DFT results

Calculations on an adsorbed layer of CO on Al-terminated Al3Ta(110) (1.4 nm² cell) with rev-vdW-DF2 yield an average net Bader charge on each adsorbate at 12.9 nm^-2 of -0.60 e. With rev-vdW-DF2, we obtain for an adlayer of CH3CH(CH3)O on Si/Ti-terminated Ti5Si3(0001) (1.44 nm² cell) (remark: the program warned about an electronic state) an average net Bader charge on each adsorbate at 4.2 nm^-2 of -0.65 e, a Φ at 4.9 adsorbates per nm² of 3.02 eV, an average net Bader charge on each adsorbate at 4.9 nm^-2 of -0.63 e, a Φ at 5.6 adsorbates per nm² of 3.11 eV and an average net Bader charge on each adsorbate at 5.6 nm^-2 of -0.62 e.